P4/mbm Hf3Ge2(110) on Fm-3m PbS(110)
functional: r²SCAN+rVV10
remark: this method failed a lab check: work of separation
W_sep: 2.18 J m⁻²

I4₁/amd YSi₂ (001) on top of P4₂/nmc ZrO₂ (001)
functional: r²SCAN+rVV10
remark: this method failed a lab check: work of separation
W_sep: 0.85 J m⁻²

Ca (111)/W₂C (101)
functional: r²SCAN+rVV10
W_sep: 2.55 J m⁻²
adhesion energy Wad (capped at twice the metal's surface energy): 1.12 J m⁻²
contact angle θ: 0 °
interfacial separation: 1.98 Å

Fd3̄m La₂Hf₂O₇ (110) on top of F4̄3m TiNiSn (110)
functional: r²SCAN+rVV10
W_sep: 1.25 J m⁻²
minimum interfacial distance: 1.84 Å
interface dipole Δ: -1.39 eV

Pm-3m TmMg(110) on C2/m NiPS3(001)
functional: r²SCAN+rVV10
remark: this method failed a lab check: work of separation
W_sep: 2.07 J m⁻²

Cu₃Au (111)/PdSi (011)
functional: r²SCAN+rVV10
W_sep: 2.71 J m⁻²
adhesion energy Wad (capped at twice the metal's surface energy): 2.71 J m⁻²
contact angle θ: 48 °
interfacial separation: 1.64 Å

Im3̄m Cs (100) on top of Pm3̄m LiTl (100)
functional: r²SCAN+rVV10
W_sep: 0.69 J m⁻²
minimum interfacial distance: 3.49 Å
Φ(film) − Φ(substrate): -1.78 eV

P3̄m1 Zr₅Te₆ (112̄0) on top of Ibam Ba₂ZnAs₂ (010)
functional: r²SCAN+rVV10
remark: this method failed a lab check: work of separation
W_sep: 0.83 J m⁻²